Calculated properties

rev-vdW-DF2 with spin-orbit coupling run on untwisted double-layer WS2 with staggered AbA BcB stacking order, under a vertical pressure of 8 GPa, sites lettered from the bottom, anions in capitals (remark: not checked against measurements) finished: Ev(Γ) vs. top-surface vacuum level = -5.194 eV, proportion of the valence-band-edge state localised in layer 1 from the bottom = 45 %, proportion of the valence-band-edge state localised in layer 2 from the bottom = 55 %, CBM at K vs. vacuum (top surface) = -4.348 eV, share of the CBM partial charge density in layer 1 from the bottom = 100 %, share of the CBM partial charge density in layer 2 from the bottom = 0.00 %